Calculated properties

formula, space group, system, method, Cu vacancy migration barrier along the lowest-energy path (machine-learning potential) [eV]
Cu3SbTe4, "I-42m, tetragonal", "ion: Cu, by: vacancy, directions: 1", a learned potential (on structures that it relaxed and DFT didn't), 0.76
HfCuGe, "I4/mmm, tetragonal", "ion: Cu, by: vacancy, directions: 1", a learned potential (on structures that it relaxed and DFT didn't), 0.93